First-principles data

When BN: monolayer hexagonal BN with 1 C and 1 O added, and 3 B removed, structure 478b2c is calculated with PBEsol, the energy relative to the starting structure is -9.62 eV.